Computed values

AmTi2O6 [C2/m] / r2SCAN meta-GGA / net spin moment: 0.0 Bohr magnetons per atom
ThIr₃B₂ [P6/mmm, No. 191] / r2SCAN meta-GGA / net spin moment: 0.0 Bohr magnetons per atom
Fe₃Ni₇Pd₂ [C2/m, No. 12] / r2SCAN meta-GGA / net spin moment: 1.2 Bohr magnetons per atom
BaSr₇Co₂Fe₆O₂₄ [Amm2, No. 38] / r2SCAN+U / net spin moment: 0.8 Bohr magnetons per atom
Sr₂ZrMoO₆ [P2₁/c, No. 14] / r2SCAN+U / net spin moment: 0.0 Bohr magnetons per atom
EuInI₃ [Cmcm, No. 63] / r2SCAN+rVV10 / net spin moment: 1.4 Bohr magnetons per atom
Y₅Sc [P-62m, No. 189] / r2SCAN meta-GGA / net spin moment: 0.7 Bohr magnetons per atom
K₂NpSnCl₈ [P2/m, No. 10] / r2SCAN+U / net spin moment: 0.2 Bohr magnetons per atom
FeRu₅Ga₆ [Immm, No. 71] / r2SCAN meta-GGA / net spin moment: 0.0 Bohr magnetons per atom
FeAl₂F₉ [P-3m1, No. 164] / r2SCAN+U / net spin moment: 0.0 Bohr magnetons per atom
SnV₂O₆ [C2/m, No. 12] / r2SCAN meta-GGA / net spin moment: 0.2 Bohr magnetons per atom
ZrVCu [Amm2, No. 38] / r2SCAN meta-GGA / net spin moment: 0.1 Bohr magnetons per atom
CrFeAs [P-62m] / r2SCAN meta-GGA / net spin moment: 0.4 Bohr magnetons per atom
ScMn₅Pt₆ [Cmmm, No. 65] / r2SCAN meta-GGA / net spin moment: 0.0 Bohr magnetons per atom
CuC₆O₆S₂F₄·6H₂O [P-1, No. 2] / r2SCAN+rVV10 / net spin moment: 0.0 Bohr magnetons per atom
C₆H₁₆Cl₄MnN₂ [P2₁/m, No. 11] / r2SCAN+rVV10 / net spin moment: 0.0 Bohr magnetons per atom
Ni₁₄GaSn [P4/mmm, No. 123] / r2SCAN meta-GGA / net spin moment: 0.5 Bohr magnetons per atom
TlWF₆ [P-1, No. 2] / r2SCAN+U / net spin moment: 0.1 Bohr magnetons per atom
CoNiP₂ [Pmc2₁, No. 26] / r2SCAN meta-GGA / net spin moment: 0.0 Bohr magnetons per atom
Hf₅Au₃ [P4/mmm, No. 123] / r2SCAN meta-GGA / net spin moment: 0.0 Bohr magnetons per atom
NiSbO₂I [P2₁/m, No. 11] / r2SCAN+U+rVV10 / net spin moment: 0.0 Bohr magnetons per atom
FeIn2AlO6 [R3] / r2SCAN+U / net spin moment: 0.0 Bohr magnetons per atom
Na₂CrU₂Se₆ [C2/m, No. 12] / r2SCAN+rVV10 / net spin moment: 0.7 Bohr magnetons per atom
Mn₇(PO₄)₆ [P-1, No. 2] / r2SCAN+U / net spin moment: 0.6 Bohr magnetons per atom